First-principles data

| Formula | Symmetry | System | Theory | Remark | Result |
|---|---|---|---|---|---|
| Ta3W4Cr | No. 123 | (110) surface, 4.5 Å thick film | r2SCAN | - | average DOS within approximately ±0.2 eV of the Fermi level 1.283 states/eV per atom |
| WP2 | C2/m | (010) surface, 7.9 Å film | optB88-vdW | - | average DOS within approximately ±0.2 eV of the Fermi level 0.523 states/eV per atom |
| ZrSnS2Te2 | No. 6 | nanosheet, 5L | HSE06+D3(BJ) | - | average DOS within approximately ±0.2 eV of the Fermi level 0.199 states/eV per atom |
| La6IrCo | R-3 | - | r2SCAN | - | average DOS within approximately ±0.2 eV of the Fermi level 0.975 states/eV per atom |
| HoRu2Si2 | No. 139 | (100) surface, 4.1 Å thick film | HSE06 | - | average DOS within approximately ±0.2 eV of the Fermi level 0.658 states/eV per atom; DOS spin polarization near EF -0.53 %; largest local magnetic moment (spin contribution) 4.043 μ_B |
| Nb7Rh6 | R-3m | (10-11) surface, 8.9 Å film | r2SCAN | - | average DOS within approximately ±0.2 eV of the Fermi level 1.114 states/eV per atom |
| Rh2Pt | No. 164 | (0001) surface, 19.9 Å thick film | optB86b-vdW | - | average DOS within approximately ±0.2 eV of the Fermi level 1.740 states/eV per atom |
| CoNiCu4 | P3m1 | (11-20) surface, 3.7 Å film | PBEsol | - | average DOS within approximately ±0.2 eV of the Fermi level 0.793 states/eV per atom; DOS spin polarization near EF -56.54 % |
| Au2AgZn | - | (110) slab, ≈10 Å thick, Ag → In substitution at the outermost Ag sites | r2SCAN | doubtful | average DOS within approximately ±0.2 eV of the Fermi level 0.297 states/eV per atom |
| ZrTiAs | No. 139 | (100) surface, 5.6 Å thick film | PBEsol | - | average DOS within approximately ±0.2 eV of the Fermi level 1.491 states/eV per atom |
| WRu3 | No. 139 | - | PBEsol | - | average DOS within approximately ±0.2 eV of the Fermi level 0.842 states/eV per atom; average vF 4.973 10⁵ m/s; Voigt–Reuss–Hill shear modulus 186.8 GPa; modulus of elasticity (Hill average) 473.2 GPa; C11 498.6 GPa; C12 266.0 GPa |
| Ca3RhCu | No. 59 | (001) surface, 12.9 Å thick film | r²SCAN+SOC | - | average DOS within approximately ±0.2 eV of the Fermi level 0.372 states/eV per atom |
| CoCuSn4 | No. 166 | (11-20) surface, 4.4 Å thick film | r²SCAN+rVV10 | - | average DOS within approximately ±0.2 eV of the Fermi level 0.681 states/eV per atom |
| SrPtGe3 | No. 107 | (100) surface, 6.7 Å thick film | rVV10 | doubtful | average DOS within approximately ±0.2 eV of the Fermi level 0.471 states/eV per atom |
| In3B2PAs4 | Imm2 | (100) surface, 5.7 Å film | r²SCAN+SOC | - | average DOS within approximately ±0.2 eV of the Fermi level 0.145 states/eV per atom |
| La2AgCu | No. 31 | (100) surface, 9.4 Å thick film | HISS+SOC | - | average DOS within approximately ±0.2 eV of the Fermi level 0.848 states/eV per atom |
| TaCoNiSi3 | R3m | (11-20) surface, 9.6 Å film | r2SCAN | - | average DOS within approximately ±0.2 eV of the Fermi level 0.314 states/eV per atom |
| Pd3Ag2Sn | No. 65 | (010) surface, 12.3 Å thick film | r²SCAN+SOC | - | average DOS within approximately ±0.2 eV of the Fermi level 0.248 states/eV per atom |
| La2Ru2Ga2C | - | (100) film, about 13 Å thick (on the ordered crystal's own axes), with In for the outermost Ga | HSE12s+SOC | - | average DOS within approximately ±0.2 eV of the Fermi level 0.488 states/eV per atom |
| Y2IrGa3 | P63/mmc | (10-10) surface, 9.4 Å film | PBEsol | - | average DOS within approximately ±0.2 eV of the Fermi level 0.485 states/eV per atom |
| BaZn2Al5 | No. 71 | (100) surface, 10.6 Å thick film | HSE06 | - | average DOS within approximately ±0.2 eV of the Fermi level 0.317 states/eV per atom |
| BaPd2Au | No. 166 | - | SCAN+rVV10 | - | average DOS within approximately ±0.2 eV of the Fermi level 0.352 states/eV per atom; average vF 8.080 10⁵ m/s |
| HfCrSi | No. 62 | (001) surface, 11.7 Å thick film | r2SCAN | - | average DOS within approximately ±0.2 eV of the Fermi level 0.679 states/eV per atom |
| Nb4VGa3 | I4/mcm | (101) surface, 11.1 Å film | r²SCAN+SOC | - | average DOS within approximately ±0.2 eV of the Fermi level 0.825 states/eV per atom |